First-principles data

According to DFT (PBEsol), YAlSc2In2N6 [C2] (remark: doubtful: it includes the strain energy of another functional's geometry) has an energy of mixing from YScInN3 and AlScInN3 in the Imm2 structure of 19.12 meV/atom.